With r2SCAN+rVV10, we obtain for a Cu2O(111) slab with 9.7 HCl per nm² adsorbed on its originally bare surface (1.24 nm² cell) (remark: a rebuilt layer, which a real surface needn't reach) an Ev of the slab's upper half relative to E_vac of -5.28 eV and a conduction band minimum of the slab's upper half relative to vacuum of -4.06 eV.
With r2SCAN+rVV10, we obtain for β-Si3N4(0001) with 6.0 OH and 6.0 NH per nm², after replacing 2.0 OH per nm² by Br (1.50 nm² cell) (remark: the starting surface has a lower form) an Ev of the slab's upper half relative to E_vac of -6.59 eV and a conduction band minimum of the slab's upper half relative to vacuum of -1.37 eV.
Calculations on GaN(10-10) passivated by one NH2 on each outermost Ga and one H on each outermost N, with 8.1 HCl per nm² adsorbed (0.99 nm² cell) with HSE06//r2SCAN+rVV10 yield an Ev of the slab's upper half relative to E_vac of -7.30 eV and a conduction band minimum of the slab's upper half relative to vacuum of -3.93 eV.
With r2SCAN+rVV10, we obtain for initially clean m-WO3(001) with substitutional S_O at an areal density of 5.5 nm⁻² (1.08 nm² cell) an Ev of the slab's upper half relative to E_vac of -6.32 eV and a conduction band minimum of the slab's upper half relative to vacuum of -5.76 eV.
Calculations on 4H-SiC(11-20), originally bare, with an adsorbed HBr density of 0.9 nm⁻² (1.07 nm² cell) with HSE06//r2SCAN+rVV10 (remark: r2SCAN+rVV10 missed its lab check on level shifts) yield an Ev of the slab's upper half relative to E_vac of -6.04 eV and a conduction band minimum of the slab's upper half relative to vacuum of -4.47 eV.
Calculations on tetragonal SrTiO3(001) with a TiO2 top layer, initially bare, after 5.0 HF per nm² are adsorbed (1.21 nm² cell) with HSE06//r2SCAN+rVV10 (remark: a rebuilt layer, which a real surface needn't reach) yield an Ev of the slab's upper half relative to E_vac of -7.49 eV and a conduction band minimum of the slab's upper half relative to vacuum of -3.92 eV.
Calculations on monolayer H-terminated Ge(110) (one H per top Ge atom) after adsorbing 0.7 HCl molecules per nm² (1.36 nm² cell) with HSE06//r2SCAN+rVV10 (remark: a rebuilt layer, which a real surface needn't reach; r2SCAN+rVV10 missed its lab check on level shifts) yield an Ev of the slab's upper half relative to E_vac of -4.88 eV and a conduction band minimum of the slab's upper half relative to vacuum of -3.45 eV.
With r2SCAN+rVV10, we obtain for rearranged amorphous SiO2 with free OH groups after adsorption of 1.4 HCl/nm² (1.45 nm² cell) (remark: a rebuilt layer, which a real surface needn't reach; one patch of a glass that a learned potential made) an Ev of the slab's upper half relative to E_vac of -8.24 eV and a conduction band minimum of the slab's upper half relative to vacuum of -1.84 eV.